When Rb2NaAlCl6 [Fm-3m] is calculated with time-dependent LDA, the energy of the dominant peak in the electron energy-loss spectrum from time-dependent DFT is 22.2 eV.

We ran time-dependent LDA on NiTi3S6 [R-3] and found that its energy of the dominant peak in the electron energy-loss spectrum from time-dependent DFT is 21.9 eV.

We ran time-dependent LDA on ScRh₆P₄ [P6̄m2] and found that its energy of the dominant peak in the electron energy-loss spectrum from time-dependent DFT is 23.8 eV.

We ran time-dependent LDA on GdBiS3 [R3c] and found that its energy of the dominant peak in the electron energy-loss spectrum from time-dependent DFT is 17.1 eV.

When Mo₂Os₇C [P6̄m2] is calculated with time-dependent r²SCAN, the energy of the dominant peak in the electron energy-loss spectrum from time-dependent DFT is 30.1 eV.

When ThUOs4 [F-43m] is calculated with time-dependent r²SCAN, the energy of the dominant peak in the electron energy-loss spectrum from time-dependent DFT is 31.5 eV.

We ran time-dependent LDA on ruthenium diboride (RuB₂) [Pmmn] and found that its energy of the dominant peak in the electron energy-loss spectrum from time-dependent DFT is 27.6 eV.

When double perovskite Cs₂NaBiBr₆ is calculated with time-dependent LDA, the energy of the dominant peak in the electron energy-loss spectrum from time-dependent DFT is 18.8 eV.